Simulation summary

Within r²SCAN, ordered Hf0.5Zr1.5Pt2GaBi [C2, no. 5] is found to have a formation enthalpy of -0.98 eV/atom.
A (010) slab of TiTaMo3 [Fmm2, no. 42] (9.1 Å film) was studied in CHGNet 0.3.0 (machine-learned potential), where its specific surface energy equals 1.75 J m-2.
Within r²SCAN, Ca2Mg6Y [P6/mmm, no. 191] (remark: doubtful) is found to have a near-Fermi-level density of states (DOS, window half-width ≈ 0.2 eV) of 0.752 states/eV per atom.
Within HSE06, Ga substituting for Pb (site 1 of 3) in SrPb3Ti4O12 [Amm2] (1 in 6) (remark: doubtful) is found to have a calculated maximum bandgap in the neighbourhood of the Fermi energy of 1.688 eV.
Within MACE-MPA-0 (machine-learned potential), Au(Zn) in ZrZnInAl [Pmmm, no. 47] (1 in 8) is found to have a ΔE_sub of -0.42 eV.
Within r²SCAN, the (100) surface of Ta6Nb [C2/m] (15.4 Å film) is found to have a mean NN distance of 2.790 Å, a geometric slab thickness excluding atomic radii of 14.15 Å and a smallest interatomic separation of 2.646 Å.
Within PBEsol, ZrNiSi [P63mc] is found to have a lowest zone-center optical phonon frequency (negative if imaginary) of 155.1 cm-1.
BaMoF6 [R-3m] was studied in PBEsol+SOC, where its net spin moment equals 0.25 μ_B/atom.
Within LDA, vanadium incorporated on the Ti sublattice (site 2 of 2) in Ti3In2Se6 [C2/m, no. 12] (1 in 9) is found to have a near-Fermi-level density of states (DOS, window half-width ≈ 0.4 eV) of 0.563 states/eV per atom, a near-EF spin polarization of 2.36 %, a total spin magnetic moment of the cell of 1.936 μB and a largest single-site spin moment (m_max) of 1.782 μB.
Within r²SCAN, a (110) slab of L21 NdCu2In (4.7 Å film) is found to have a net spin moment of 1.01 μ_B/atom.
A (110) slab of Ti2CrRh [P4/mmm, no. 123] (8.5 Å film) was studied in PBEsol, where its net spin moment equals 0.30 μ_B/atom.
MgGa2Se2Te2 [P1, no. 1] was studied in PBEsol, where its Debye temperature ΘD from the average sound velocity equals 201.7 K.
Within PET-MAD-S 1.6 (machine-learned potential), MgAgCu [P4/nmm] (remark: without LO-TO splitting) is found to have a highest phonon wavenumber at q = 0 (without LO–TO splitting) of 259 cm-1.
Within r²SCAN, In substituting for Sn (site 1 of 2) in Ba4Sn3O10 [I4/mmm] (1 in 6) is found to have a total spin magnetic moment of the cell of 1 μB and a largest single-site spin moment (m_max) of 0.120 μB.
Mg(Ag) (5-fold site) in Ag2Cr2O7 [P-1, no. 2] (1 in 8) was studied in HSE06, where its calculated E_LUMO − E_HOMO equals 1.543 eV, its total spin magnetic moment of the cell equals 1 μB and its largest single-site spin moment (m_max) equals 0.965 μB.
The (001) surface of Pd2B [Pnnm] (6.2 Å film) was studied in PBEsol, where its calculated VBM–CBM gap equals 0.00 eV.
Within r²SCAN, TiV3Ru8Ni4 [I4/mmm] is found to have a volume per atom of 12.7 Å3/atom.
Within optPBE-vdW, K3Ba6BiSb2O3 [C2/m, no. 12] is found to have a calculated VBM–CBM gap of 0.33 eV.
V(Zn) (q = 0) (next to 7 Ga and 3 Zn) in LaZn5Ga7 [C2, no. 5] (26-atom cell) was studied in r²SCAN, where its near-Fermi-level density of states (DOS, window half-width ≈ 0.4 eV) equals 0.327 states/eV per atom.
Bi2SeO6 [Ccce] was studied in r²SCAN, where its formation enthalpy equals -1.09 eV/atom.
Within PBEsol, Zr4IrPt7Ag4 [C2] (far pair) (remark: doubtful) is found to have a defect pairing energy (negative when pairing is favourable) of 0.031 eV.
Within r²SCAN, In(Nb) in Nb3Al2C [P4132, no. 213] (1 in 12) is found to have an a-axis lattice constant of 7.121 Å, a doped-site bond distance d_avg, averaged over the 2 nearest neighbours of 2.362 Å and a relative change in volume per atom of 1.117 %.
P(N) (site 4 of 4) in TaNb2N3 [P-3m1, no. 164] (1 in 24) was studied in OFR2 (remark: doubtful: it includes the strain energy of another functional's geometry), where its ΔE_sub equals 4.00 eV.
Within PBEsol, a (11-20) slab of Ru2CoNi [P-6m2, no. 187] (7.8 Å film) is found to have a specific surface energy of 3.18 J m-2.
Within PBEsol, Ge substituting for As (site 1 of 2) in Ga4PAs2Sb [Pm] (1 in 8) (remark: doubtful) is found to have a ΔE_sub of 0.83 eV.
A (100) slab of ordered Ca3Ga0.5Al0.5 [I4/mmm, no. 139] (10.5 Å film) was studied in PBEsol, where its near-Fermi-level density of states (DOS, window half-width ≈ 0.2 eV) equals 0.843 states/eV per atom.
B substituting for Zn in ZnN6 [P1] (1 in 4) was studied in r²SCAN, where its total spin magnetic moment of the cell equals 1 μB and its largest single-site spin moment (m_max) equals 0.276 μB.
A neutral W-on-Mn antisite (site 4 of 4) in W3MoMn8 [P3m1] (36-atom cell, from the pure elements) was studied in HSE06 (remark: doubtful: it includes the strain energy of another functional's geometry), where its energy of formation equals -1.37 eV.
I(Te) (site 1 of 2) in Sc4AsTe3 [I4/mmm, no. 139] (1 in 12) was studied in PBEsol, where its ΔE_sub equals 0.89 eV.
Within HSE06, a neutral Pt vacancy in TaPt2 [Immm] (27-atom cell) is found to have a near-Fermi-level density of states (DOS, window half-width ≈ 0.4 eV) of 0.434 states/eV per atom.
A (010) slab of ordered InAs0.4Sb0.6 [Cm, no. 8] (4.5 Å film) was studied in PBEsol, where its EA equals 3.74 eV.
A (100) slab of BaPt2Al2 [P4/nmm, no. 129] (4.4 Å film) was studied in MACE-MPA-0 (machine-learned potential), where its specific surface energy equals 0.70 J m-2.